crystal; space group; system; method; remark; result
a-SiO2/a-InGaZnO4 stack (model 2); -; "Si atom (bonded to 4 O at 1.59 to 1.68 Å; 2.3 Å from the defect's centre; 2.5 Å into the amorphous SiO2 from the interface) at interstitial H (charge +1; 2.8 Å into the amorphous SiO2 from the interface) in a stack"; r2SCAN ΔSCF on HSE06 geometries; "atoms' shifts narrowly missed their lab check; one small model of the interface; the frozen core made Si's shifts 12% too large in test molecules"; Si 2p core-level shift relative to the same atom in the defect-free structure 1.51 eV
wurtzite aluminum nitride; -; complex formed by a substitutional Ca impurity at the Al site and a substitutional S impurity at the N site (Ca_Al–S_N), charge +1, spin 1/2, about Cs symmetry, nucleus: Al with 4 N at 1.86 to 1.90 Å, 1.9 Å from the atom with the most spin, mean of 2 alike; HSE06; the sign means little, as η is near 1; "²⁷Al CQ 5.76 MHz; η 0.97"
elementary step CHN(CH)CHCHN* → CHN(C)CHCHN* + H* at the Co/Si-terminated (110) surface of CoSi2; -; -; r2SCAN+rVV10//rev-vdW-DF2; "not checked against measurements; the surface itself rearranges"; reaction energy relative to isolated adsorbed species, without coadsorbate interactions 0.05 eV
vacancy-compensated Y-doped Pca2₁ Hf0.5Zr0.5O2, Y on 12.5% of cation sites and vacancies on 3.12% of O sites; -; clamped to the polar phase's (001) plane at +2% biaxial strain, in its own lowest orientation, one quasi-random Hf14Zr14Y4O62 cell; r2SCAN+rVV10; not checked against measurements; computed energy band gap (counting any defect levels) 4.17 eV
Ga-site vacancy close to the interface of SiO2 on the polar Al0.25Ga0.75N faces; -; 5.8 Å into the Al0.25Ga0.75N from interface 1, the metal face, (0001), of Al0.25Ga0.75N against SiO2, at a site bonded to 4 N; HSE06; "one site in one model; a metastable level; the defect moves or rebonds away from this site; not converged with the cell's size; a broken-symmetry spin state; this method missed its lab check"; "trap energy ET − EV for the +2/+1 transition, with respect to the Al0.25Ga0.75N valence band 1.43 eV; conduction band minimum of Al0.25Ga0.75N minus the (+2/+1) charge transition level 2.28 eV; (+2/+1) charge transition level above the a-SiO2 VBM 2.33 eV; separation between the amorphous SiO2 conduction-band edge and the +2/+1 trap level, EC − Et 5.14 eV"
shorted ZrO2-based FeCAP (Pca21 phase, (001) orientation) with WSi2(001) electrodes terminated by silicon; -; 8 cation planes thick, tetragonal WSi2 strained to fit the film, abrupt single-domain model, polarization counted from cubic fluorite, polarized from bottom to top, with one O moved from the film's outermost layer into the electrode at the top interface, one per 53 Å², neutral cell; LDA on r2SCAN+rVV10 geometries; the same calculation in r2SCAN+rVV10 missed its lab check; net energy of relocating that O atom into the electrode 3.51 eV
BSG oxide with a 4:15 B-to-Si atomic ratio (simulation cell Si30B8O72); -; one HF molecule, at one cell's lowest site, centred 2.64 Å from the nearest atom of the undisturbed glass, closest contact H to O 1.69 Å, at rest; r2SCAN+rVV10; the glass is a bond-switching model; "highest harmonic eigenfrequency of the guest with the glass immobilised 3550 cm⁻¹; harmonic vibrational frequency of the guest's 2nd highest mode with the glass atoms frozen 760 cm⁻¹; 3rd highest harmonic frequency of the guest (host atoms fixed) 640 cm⁻¹; 4th highest harmonic vibrational wavenumber of the guest in the rigid glass 190 cm⁻¹; 5th highest harmonic vibrational wavenumber of the guest in the rigid glass 90 cm⁻¹; 6th highest harmonic vibrational wavenumber of the guest in the rigid glass 70 cm⁻¹"
sphalerite-type GaN with Be and Si occupying 12.5% and 12.5% of the cation sublattice, respectively; -; stress-free, one quasi-random Ga36Be6Si6N48 cell; r2SCAN; not checked against measurements; relative energy (wurtzite phase = 0) -17.6 meV per formula unit
homogeneous gas-phase protolytic reaction between Nb(CH3O)5 and N2H4 producing Nb(NH2NH)(CH3O)4 and CH3OH; -; -; transition-state theory with Eckart tunneling on PBE0-D3(BJ)//ωB97X-D3(BJ); the same calculation in ωB97M-V missed its lab check on rates; "decadic logarithm of the reaction rate constant in cm³ per molecule per second at 100 °C in the high-pressure limit -17.0; decadic logarithm of the reaction rate constant in cm³ per molecule per second at 200 °C in the high-pressure limit -16.6; decadic logarithm of the reaction rate constant in cm³ per molecule per second at 300 °C in the high-pressure limit -16.3; decadic logarithm of the reaction rate constant in cm³ per molecule per second at 400 °C in the high-pressure limit -16.0"
single F-for-O substitution in an amorphous oxide with cation composition In:Ga:Zn = 3:1:2; -; charge +1, as a fluoride ion, with F bonded to Ga at 2.00 Å, Zn at 2.00 Å, Zn at 2.10 Å; r2SCAN; a learned potential made the glass; "largest harmonic vibrational wavenumber with only the defect atoms free to move 360 cm⁻¹; net charge on that F (Bader partitioning) -0.79 e"
gaseous BCl2(OEt); -; name: dichloro(ethoxy)borane; binary-encounter-Bethe (BEB) theory on Hartree-Fock orbitals with an ωB97M-V threshold; this method missed its lab check; maximum total electron ionization cross section σ_max 13.9 Å²
reaction Rh(acac)(CO)2* → Rh(CO)2* + acac* on Rh(211) precovered with 7.3 CO per nm²; -; 1.78 nm² cell, acac: acetylacetonate; optB88-vdW//rev-vdW-DF2; the same calculation in rev-vdW-DF2 missed its lab check on clean surfaces' barriers; "transition-state energy relative to the adsorbed reactant 0.66 eV; TS energy vs. gas-phase reactant -1.74 eV"
Co substituting for Cu at the coincidence interface of Al-terminated θ-CuAl2(001) with Ti(0001); -; one solute atom per 1.08 nm², matched at 3:15 surface cells, rotated by 15°, Ti strained by 0.1% and -3.6%; r2SCAN; "this method missed its lab check; an idealized interface, with no sites tried inside the Ti; the partner has distorted; the host has moments that may be an artifact; the interface was relaxed in a higher electronic state; the conductor would break within itself first; the fracture surfaces are metastable"; "change in Griffith work of interfacial separation per solute atom (Rice-Wang, negative if embrittling), solute on the CuAl2 fracture surface -0.10 eV; shift in the work of separation per unit interface area due to segregation, for cleavage leaving the solute on CuAl2 -0.01 J m⁻²"
single Si vacancy in the near-interface region of HfO2 on (001)-oriented Si; -; 3.0 Å into the Si from interface 2, the lower (001) face of Si against HfO2, at a site bonded to 4 Si; HSE06; "one site in one model; a nearby site is lower; a lower state of another sort isn't counted; not converged with the cell's size; this method missed its lab check"; "Fermi energy relative to the Si VBM at which charge states +2 and +1 are equally stable 0.00 eV; E_CBM(Si) − ε(+2/+1) 1.13 eV; (+2/+1) charge transition level above the a-HfO2 VBM 2.83 eV; separation between the amorphous HfO2 conduction-band edge and the +2/+1 trap level, EC − Et 2.72 eV"
clean InP(110) slab; -; N atom (bonded to 2 C and Si, and to In of the surface) of intact adsorbed SiMe2(NMe2)2, coverage 0.68 per nm²; HSE06 ΔSCF on r2SCAN+rVV10 geometries; its lab check passed, but had no case like this; EB(N 1s) (adsorbate-free surface E_vac = 0, calibrated to one experimental line) 404.10 eV
NbF4–F bond-breaking step NbF5* → NbF4* + F* on Si-terminated NbSi2(10-12) with 6.5 CH3 nm⁻² preadsorbed; -; 1.53 nm² cell; harmonic transition-state theory on r2SCAN+rVV10//rev-vdW-DF2; "the same calculation in rev-vdW-DF2 missed its lab check on clean surfaces' barriers; the surface itself rearranges; the layer rearranges into a higher form than its reference, and a lower one may exist; may include a further rebuilding of the surface; only an estimate, as no saddle converged; may be too fast, as any rise to the separated fragments isn't counted"; log₁₀ of the reaction probability per gas-surface collision at 300 °C, without blocking by the layer -9.6
reaction Al(CH3)2Cl* → Al(CH3)2* + Cl* on Al-terminated RuAl(100) precovered with 2.5 Me-amd per nm²; -; 1.61 nm² cell, Me-amd: N,N'-dimethylacetamidinate; harmonic transition-state theory on RPBE//rev-vdW-DF2; "the saddle has no imaginary mode on a rigid slab; the layer rearranges into a higher form than its reference, and a lower one may exist; any barrier to entering the layer is left out; may be too fast, as any rise to the separated fragments isn't counted"; log₁₀ of the reaction probability per gas-surface collision at 300 °C, without blocking by the layer -16.0
CH2CH2OH adsorbed on Ru(0001) precovered with 2,4-dimethylpentadienyl at 1.3 per nm²; -; 1.59 nm² cell, dmpd: 2,4-dimethylpentadienyl; optB88-vdW//rev-vdW-DF2; the same calculation in rev-vdW-DF2 missed its lab check on clean surfaces; ΔE_form with CH4, H2O and H2 gases as the energy reference 1.28 eV
SiH2Cl2(ads) → SiH2Cl(ads) + Cl(ads) over Cl-precovered (6.9 per nm²) Ni/Si-terminated NiSi(111); -; 1.16 nm² cell; harmonic transition-state theory on rev-vdW-DF2; this method missed its lab check on clean surfaces' barriers; "lg(k_fwd/s⁻¹) at 200 °C -2.3; lg(k_fwd/s⁻¹) at 300 °C -0.1; lg(k_fwd/s⁻¹) at 400 °C 1.6; log₁₀ of the reaction probability per gas-surface collision at 300 °C, without blocking by the layer -13.0"
hydrogenated amorphous silicon carbide (SiC:H) with 42% H (modelled as Si40C44H60); -; reaction Si-CH3 + CH3OH → Si-OCH3 + CH4 of one molecule with one Si-CH3 bond, at one 1.85 Å bond picked for a low transition state, with the attacked Si bonded to 4 C, and the leaving C to 3 H and 1 Si at angles of 105°, 111° and 116° to the bond; r2SCAN on r2SCAN+rVV10 geometries; "the same calculation in r2SCAN+rVV10 missed its lab check on reaction energies; the glass is a bond-switching model"; overall reaction energy from the separated molecule and glass to the reacted glass and gaseous by-product (negative if exothermic) -1.19 eV
the aqueous equilibrium [SnCl2(H2O)] ⇌ [SnCl2(OH)]⁻ + H⁺; -; -; PBE0-D3(BJ)/SMD//B3LYP-D4 with no outer waters and a literature proton hydration energy; "the same calculation in ωB97M-V/SMD missed its lab check; the method's mean absolute error on like measurements is 4.1 log units"; pK_a at 25 °C 5.2
monoclinic (P21/c) ZrO2 with Al on 3.12% of the cation sites and H on 1.56% of the anion sites; -; stress-free, one quasi-random Zr31AlO63H cell; r2SCAN+rVV10; -; "volumetric mass density 5.728 g/cm3; effective infrared-active mode frequency 356 cm⁻¹"
(2×1) reconstruction of clean Si(001); -; "band of the antisymmetric Si-C stretch of C bonded to four Si (mixed with the bend of SiH bonded to C and two Si; skeletal bend at C bonded to four Si; one mode per cell) at the reacting site after the step SiH2Cl2(g) → SiHCl2* + H* (at the two atoms of one dimer (bare Si and bare C)), 2.4 nm² cell"; rev-vdW-DF2; "the product may have lower forms; less sure, as it couples to atoms that were held"; harm. freq. 611 cm⁻¹
cubic scandium(III) oxide; Ia-3, #206; complex formed by a substitutional Zr impurity at the Sc site and a substitutional Zr impurity at the Sc site (Zr_Sc–Zr_Sc), in its lowest form at each charge; HSE06; "the supercell may bias an open shell's anisotropy; not checked against measurements"; "biaxial strain coefficient of the defect formation energy ((001) plane, tensile positive), lowest value over all orientations, charge state -1, Fermi energy at the valence-band edge -112 meV/%; largest (most positive) strain derivative of the formation energy among defect orientations, (001) biaxial tension, charge state -1, Fermi level at the valence band maximum -104 meV/%; strain sensitivity of the defect formation energy under [110] uniaxial tensile stress, signed minimum over orientations (q = -1, Fermi level at VBM) -67 meV/%; maximum strain derivative of the defect formation energy over orientations, uniaxial tension along [110], charge state -1, Fermi level at the VBM -19 meV/%"
amorphous InGaZnO_x (In/Ga/Zn molar ratio 5/1/6); -; Zn atom (bonded to 4 O at 1.86 to 1.98 Å), defect-free, quenched sample 5; HSE06 on r2SCAN geometries; "such values missed their lab check; a learned potential made the glass"; nuclear quadrupole coupling constant C_Q of ⁶⁷Zn -14.1 MHz
GeO2/Ge(110); -; "Ge atom (bonded to 3 Ge at 2.48 to 2.50 Å; 0.0 Å from the defect's centre; 0.5 Å into the Ge from the interface) at a Ge dangling bond (backed by three Ge) (charge -1; 0.5 Å into the Ge from the interface) in a stack"; HSE06 ΔSCF; "atoms' shifts narrowly missed their lab check; one small model of the interface"; BE(Ge 2p) − mean BE(Ge 2p inside defect-free Ge) -1.15 eV
N2H4* + F* → NH2NH* + HF* on Ir(211) predosed to 12.8 F per nm²; -; 1.09 nm² cell; rev-vdW-DF2; "this method missed its lab check on clean surfaces' barriers; the layer rearranges into a higher form than its reference, and a lower one may exist"; reaction barrier referenced to the separately adsorbed reactants 1.22 eV
layered hexagonal phase of AlN containing strontium at 8.33% and germanium at 8.33% of the cation sites, constrained to stay flat; -; stress-free, one quasi-random Al40Sr4Ge4N48 cell; r2SCAN; not checked against measurements; relative energy (wurtzite phase = 0) 331.5 meV per formula unit
amorphous In-Ga oxide (In:Ga = 1:2); -; "Ga atom (bonded to 4 O; 2.70 Å from the defect) at interstitial H (charge +1; as a hydroxyl; nearest metals Ga at 2.5 Å, Ga at 2.7 Å, Ga at 2.7 Å, In at 2.7 Å and Ga at 3.3 Å)"; r2SCAN; "such values missed their lab check; a learned potential made the glass"; "nuclear quadrupole coupling constant C_Q of ⁷¹Ga 13.8 MHz; quadrupole asymmetry parameter η 0.59"
tantalum mononitride; P-6m2, #187; freestanding 1.3-nm-thick (0001)-oriented thin film, 9 atomic layers, both faces Ta-terminated, with 6.7 N atoms/nm² adsorbed in an ordered layer on the top face, 300 K, current along [1-100]; RPBE on rescaled r2SCAN geometries; "not checked against measurements; a slightly lower magnetic state may exist"; "ballistic electrical conductance per unit transverse length 6.93 G₀/nm; ballistic conductance per unit cross-sectional area 0.410 ×10¹⁵ S/m²; ballistic conductance per unit area relative to bulk 9.91; fraction of bulk conductivity at the same constant scattering time 8.43"
β-Si3N4(0001) with NH2 at 6.0 × 10¹⁴ cm⁻² and NH at 6.0 × 10¹⁴ cm⁻²; -; "reaction N-AlMe(NH2)* + NH3 → N-Al(NH2)2* + CH4 (co-reactant's ligand exchange; following N-H* + AlMe3 → N-AlMe2* + CH4 and then N-AlMe2* + NH3 → N-AlMe(NH2)* + CH4; the grafted Al is bonded to one N and two NH2 of the surface), 1.50 nm² cell"; r2SCAN+rVV10; -; "E_HOMO − E_vac of the slab before the reaction step -4.55 eV; vacuum-aligned lowest empty level of the slab before the surface reaction -0.84 eV; E_HOMO − E_vac of the slab after the reaction step with any gaseous product removed -4.44 eV; E_LUMO − E_vac of the slab after reaction, with any gaseous byproduct removed -0.80 eV"
gas-phase abstraction Co(EtCp)2 + CH3 → Co(cyclo[C(CH2CH2)CHCHCHCH])(EtCp) + CH4; -; -; ωB97X-D3(BJ); -; "entropy of activation along the spin-triplet route from free reactants at 298 K (1 bar standard state) -137.0 J/(mol K); zero-point energy contribution to the activation enthalpy relative to the separated reactants on the triplet pathway -3.3 kJ/mol"